ordered Sn₀.₂₅Ge₀.₇₅ [I4̄2d]
functional: HSE
cell volume per atom: 25.7 Å³/atom

Y₂NiZn intermetallic [Fm3̄m]
functional: r²SCAN
cell volume per atom: 20.8 Å³/atom